First-principles data

We ran DFT (PBEsol) on a neutral tellurium vacancy defect (site 1 of 2) in Pb8SSe3Te4 (space group C2/m) (32-atom cell) and found that its mean outward relaxation of the nearest neighbours around the defect is -0.122 Å and its largest displacement of a host atom is 0.174 Å. When a neutral titanium vacancy defect in TaTiCN (space group P4/mmm) (32-atom cell) is calculated with DFT (r2SCAN), the mean outward relaxation of the nearest neighbours around the defect is 0.044 Å and the largest displacement of a host atom is 0.082 Å. We ran DFT (PBEsol) on a neutral cesium vacancy defect in Cs2NiO2 (space group I4/mmm) (25-atom cell) and found that its mean outward relaxation of the nearest neighbours around the defect is 0.252 Å and its largest displacement of a host atom is 0.282 Å. When a neutral S vacancy in Pb4SSe3 (space group Pmmm) (32-atom cell) is calculated with DFT (PBEsol), the mean outward relaxation of the nearest neighbours around the defect is -0.033 Å and the largest displacement of a host atom is 0.044 Å. When a neutral sodium vacancy defect in NaAg2 (space group Fd-3m) (24-atom cell) is calculated with DFT (PBEsol), the mean outward relaxation of the nearest neighbours around the defect is -0.022 Å and the largest displacement of a host atom is 0.159 Å. We ran DFT-LDA on neutral hafnium on the titanium site (site 2 of 2) in HfTi2WSi8 (space group Pm) (24-atom cell) and found that its mean outward relaxation of the nearest neighbours around the defect is 0.064 Å and its largest displacement of a host atom is 0.170 Å. We ran DFT (PBE) on a neutral In-on-As antisite in Pt5InAs (space group P4/mmm) (28-atom cell) and found that its mean outward relaxation of the nearest neighbours around the defect is 0.097 Å and its largest displacement of a host atom is 0.100 Å. When a neutral germanium vacancy defect in GeSi2C2Sn (space group P3m1) (24-atom cell) is calculated with DFT (r2SCAN), the mean outward relaxation of the nearest neighbours around the defect is -0.371 Å and the largest displacement of a host atom is 0.469 Å. When a neutral tantalum vacancy defect in C15 TaV2 (24-atom cell) is calculated with DFT (r2SCAN), the mean outward relaxation of the nearest neighbours around the defect is 0.052 Å and the largest displacement of a host atom is 0.081 Å. When a neutral chromium vacancy defect (site 2 of 2) in GeCr2SiTe6 (space group R3) (30-atom cell) is calculated with rVV10, the mean outward relaxation of the nearest neighbours around the defect is 0.094 Å and the largest displacement of a host atom is 0.119 Å. We ran DFT (PBEsol) on a neutral Si-on-Mg antisite (site 2 of 2) in Mg2GeSiO6 (space group R3) (40-atom cell) and found that its mean outward relaxation of the nearest neighbours around the defect is 0.076 Å and its largest displacement of a host atom is 0.110 Å. We ran PBE+D3(BJ) on neutral chlorine on the nitrogen site in SmSI-type hafnium nitride chloride (under +1.6% of biaxial strain in the (0001) plane (on the ordered crystal's own axes), 24-atom cell) and found that its mean outward relaxation of the nearest neighbours around the defect is 0.309 Å and its largest displacement of a host atom is 0.332 Å. We ran DFT (PBE) on a neutral sulfur vacancy defect (next to 3 Cu and 1 Ga) in copper gallium sulfide (CuGaS2) (space group P3m1) (under -4.5% of biaxial strain in the (0001) plane, 36-atom cell) and found that its mean outward relaxation of the nearest neighbours around the defect is -0.683 Å and its largest displacement of a host atom is 0.841 Å. When neutral nitrogen on the carbon site in Hf2CN (space group R-3m) (28-atom cell) is calculated with DFT (r2SCAN), the mean outward relaxation of the nearest neighbours around the defect is 0.018 Å and the largest displacement of a host atom is 0.021 Å. We ran DFT (PBEsol) on a neutral silicon vacancy defect (site 1 of 3) in Ge3Si (space group Cm) (36-atom cell) and found that its mean outward relaxation of the nearest neighbours around the defect is -0.323 Å and its largest displacement of a host atom is 0.339 Å. We ran DFT (PBE) on a neutral gallium vacancy defect (site 2 of 2) in Ga2AlP3 (space group P3m1) (24-atom cell) and found that its mean outward relaxation of the nearest neighbours around the defect is -0.048 Å and its largest displacement of a host atom is 0.052 Å. We ran DFT (PBE) on a neutral barium vacancy defect in barium zirconate (BaZrO3) (space group Cmmm) (under +0.8% of biaxial strain in the (110) plane, 30-atom cell) and found that its mean outward relaxation of the nearest neighbours around the defect is 0.103 Å and its largest displacement of a host atom is 0.123 Å. We ran DFT (PBE) on a neutral arsenic vacancy defect (site 5 of 5) in In3Al3PAs5 (space group Pmm2) (24-atom cell) and found that its mean outward relaxation of the nearest neighbours around the defect is -0.117 Å and its largest displacement of a host atom is 0.941 Å. When a neutral selenium vacancy defect (next to 3 Ge) in SnGeSe2 (space group Pmn21) (32-atom cell) is calculated with rVV10, the mean outward relaxation of the nearest neighbours around the defect is -0.431 Å and the largest displacement of a host atom is 0.517 Å. We ran DFT (PBE) on neutral platinum on the titanium site in TiPtSi (space group I-4m2) (under -0.8% of biaxial strain in the (001) plane (on the ordered crystal's own axes), 24-atom cell) and found that its mean outward relaxation of the nearest neighbours around the defect is 0.060 Å and its largest displacement of a host atom is 0.066 Å. When neutral magnesium on the zinc site in MgZnO2 (space group P3m1) (36-atom cell) is calculated with DFT (PBE), the mean outward relaxation of the nearest neighbours around the defect is -0.021 Å and the largest displacement of a host atom is 0.036 Å. We ran DFT (PBE) on a neutral thallium vacancy defect in TlVC2 (space group R3m) (28-atom cell) and found that its mean outward relaxation of the nearest neighbours around the defect is 0.087 Å and its largest displacement of a host atom is 0.310 Å. We ran DFT (PBE) on a neutral tellurium vacancy defect (site 2 of 3) in Cd5Se2Te3 (space group Cm) (30-atom cell) and found that its mean outward relaxation of the nearest neighbours around the defect is -0.134 Å and its largest displacement of a host atom is 0.863 Å. We ran DFT (PBEsol) on a neutral C vacancy (next to 1 Ti and 5 Zr) in Zr4TiC5 (space group C2/m) (30-atom cell) and found that its mean outward relaxation of the nearest neighbours around the defect is 0.087 Å and its largest displacement of a host atom is 0.159 Å.